| Formula | Symmetry | System | Method | Share of the heat-carrying phonons' scattering that is by four-phonon collisions at 200 K by the Boltzmann equation in r2SCAN [%] | Free path beyond which half of the heat is carried at 200 K by the Boltzmann equation in r2SCAN [nm] |
|---|---|---|---|---|---|
| Ca6PbSBr6Cl6 | R-3 | temperature: 200 | DFT-r2SCAN | 9 | 26.3 |